| formula | case | theory | remark | eigenstrain along the c axis [%] | relative linear expansion perpendicular to c expected on cell optimization [%] | linear lattice strain per unit dopant concentration [Å3] | theoretical change in E_g due only to the lattice strain from the dopants [eV] |
|---|---|---|---|---|---|---|---|
| Cd_In-substituted γ-InSe (R3m) at an Cd fraction of 3.12% on the In site, 5.3×10²⁰ cm⁻³ | bulk layered crystal, periodic array of neutral dopants, site beside 3 Se and 1 In (in its layer's lower half, along z), at the undoped r2SCAN+rVV10 lattice, site symmetry 3m | r2SCAN+rVV10 | not checked against measurements; another form is close in energy, and other methods may prefer it | -1.136 | 0.296 | -3.42 | -0.107 |